Calculated properties

According to r²SCAN, Te segregated at the Σ5 (210)[001] symmetric tilt grain boundary in fcc Ag (one solute per 0.75 nm² of boundary area) (remark: not checked against measurements) has a solute segregation energy at the fracture surface, lowest-energy site of both surfaces, relative to a substitutional site in bulk Ag (negative means attraction to the surface) of -1.87 eV.